DFT results

diamond cubic Si in Fd-3m, complex of arsenic on a lattice site and sulfur on a lattice site (As_Si–S_Si), charge 0, spin 1/2, about Cs symmetry, nucleus: Si with 4 Si at 2.36 to 2.37 Å, 5.87 Å from the atom with the most spin, mean of 2 alike; PBEsol on HSE06 geometries (remark: the cell is far too small for this state; the isotropic part lacks core polarization); isotropic ²⁹Si hyperfine coupling a -20.1 MHz; axial ²⁹Si hyperfine coupling b (A∥ = a + 2b) -0.43 MHz